Computed values

| Crystal | Space group | Theory | Result |
|---|---|---|---|
| Ni2InO4 | Fd-3m | HSE06 | calculated gap of one spin 3.83 eV |
| Rb₂U₃Po₆ | C2/m, no. 12 | r2SCAN+rVV10 | electrons per atom (filled shells, Rb 4p) 6.0; band centre from the Fermi level (filled shells, Rb 4p) -11.98 eV; electrons per atom (filled shells, U 6d) 2.2; band centre from the Fermi level (filled shells, U 6d) -2.98 eV; electrons per atom (filled shells, U 5f) 3.0; band centre from the Fermi level (filled shells, U 5f) -0.63 eV |
| RhCu₅ intermetallic | Cmmm, no. 65 | r2SCAN | colour CIELAB (L*) 84; colour CIELAB (a*) 1; colour CIELAB (b*) 4; colour CIELAB (C*) 4 |
| Fe4Rh5Cu | P4/mmm | r2SCAN | formation energy -0.2 eV/atom |
| ZrFe₆Al₆ intermetallic | Immm, no. 71 | r2SCAN | elastic constant (C44) 60.6 GPa; elastic constant (C55) 110 GPa; elastic constant (C66) 69.2 GPa |
| rubidium barium rhodium fluoride RbBaRhF₆ | F-43m, no. 216 | r2SCAN | nearest neighbours (Rh–F) 1.97 Å; nearest neighbours (Ba–F) 2.92 Å; nearest neighbours (Rb–F) 2.92 Å |
| InCm2SbO7 | Imma | HSE06 | calculated least direct gap 3.45 eV; calculated band gap with spin-orbit coupling 2.99 eV |
| RbSF₅ | Pnma, no. 62 | r2SCAN | gap slope with pressure -74.9 meV/GPa; calculated gap slope with log volume 1.13 eV; calculated least direct gap slope with log volume 1.13 eV; hydrostatic bulk modulus 15.1 GPa |
| strontium copper iridium oxide Sr₃Cu₂IrO₉ | P-3m1, no. 164 | r2SCAN | plasma frequency 0.67 eV; rms Fermi velocity 1.21 ×10⁵ m/s; resistivity times mean free path 168 ×10⁻¹⁶ Ω m²; lowest plasma frequency 0.21 eV; highest plasma frequency 0.81 eV; resistivity times mean free path along best axis 119 ×10⁻¹⁶ Ω m² |
| rubidium zirconium chloride Rb₂ZrCl₈ | C2/m, no. 12 | r2SCAN+rVV10 | volume 32 Å³/atom |
| scandium iron gallium boride Sc₂Fe₅GaB₂ | P4/mbm, no. 127 | r2SCAN | magnetisation 0.75 T; spin polarisation at Fermi level -40 % |
| lithium thallium vanadium chloride Li₃Tl₃VCl₈ | R-3m, no. 166 | r2SCAN+U+rVV10 | sizes of spin moments (with spin-orbit coupling, V) 2.52 μB; net spin moment (with spin-orbit coupling) 3.00 μB per formula unit |
| vanadium molybdenum silicide VMo₄Si₃ | I4/mcm, no. 140 | r2SCAN | states at the Fermi level per eV per atom of its element (V 3d) 0.99; states at the Fermi level per eV per atom of its element (Mo 4d) 0.71; states at the Fermi level per eV per atom of its element (Si 3p) 0.064 |
| LaY₂RhPd₂Sn₃ | Amm2, no. 38 | r2SCAN | formation energy -1.0 eV/atom |
| sodium thallium scandium fluoride NaTl₂Sc₃F₁₂ | R-3m, no. 166 | r2SCAN | formation energy -3.6 eV/atom |
| TaNbCrMn | P4mm | r2SCAN | field gradient Vzz (Mn) -1.09 ×10²¹ V/m²; field gradient's asymmetry (Mn) 0.00; quadrupole coupling size (Mn) 8.68 MHz; highest NQR line (Mn) 2.60 MHz |
| cesium strontium vanadium bromide CsSrVBr₆ | P312, no. 149 | r2SCAN+U+rVV10 shifted to the HSE06 gap | onset of direct absorption at 1 per μm 2.93 eV; calculated onset above band gap 0.15 eV; onset of direct absorption at 10 per μm 4.94 eV; direct absorption at 589 nm 0.00 per μm; efficiency of an ideal solar cell 0.5 μm thick by direct absorption 3.5 % |
| Nb₆PtAu intermetallic | Pm-3, no. 200 | r2SCAN | nearest neighbours (Nb–Nb) 2.55 Å; nearest neighbours (Nb–Pt) 2.89 Å; nearest neighbours (Nb–Au) 2.91 Å |
| Sr₂PdAu₃Ga₄ intermetallic | P-4m2, no. 115 | r2SCAN | states at the Fermi level 0.46 per eV per atom |
| Gd4NiO4Se4 | C2/m | r2SCAN | electrons per atom (filled shells, Gd 5d) 1.3; band centre from the valence band top (filled shells, Gd 5d) -3.83 eV; electrons per atom (filled shells, Gd 4f) 7.1; band centre from the valence band top (filled shells, Gd 4f) -4.52 eV; electrons per atom (filled shells, Ni 3d) 8.4; band centre from the valence band top (filled shells, Ni 3d) -2.39 eV |
| potassium bismuth vanadium oxide K₃Bi₂V₃O₁₂ | C2/c, no. 15 | r2SCAN | calculated band gap 3.2 eV |
| TaNb₈ intermetallic | I4/mmm, no. 139 | r2SCAN | plasma frequency 7.82 eV; rms Fermi velocity 5.54 ×10⁵ m/s; resistivity times mean free path 4.80 ×10⁻¹⁶ Ω m²; lowest plasma frequency 7.53 eV; highest plasma frequency 8.37 eV; resistivity times mean free path along best axis 4.14 ×10⁻¹⁶ Ω m² |
| Ag₂Ga₆Al intermetallic | P-6m2, no. 187 | r2SCAN | reflectance (450 nm) 93 %; reflectance (550 nm) 91 %; reflectance (633 nm) 90 %; reflectance (650 nm) 91 % |
| sodium zinc gallium bromide NaZnGaBr₄ | P2₁/m, no. 11 | r2SCAN+rVV10 shifted to the HSE06 gap | refractive index at long wavelengths 1.99; electronic permittivity 3.96; refractive index at 589 nm 2.06; birefringence at long wavelengths 0.104; birefringence at 589 nm 0.123; Abbe number 19 |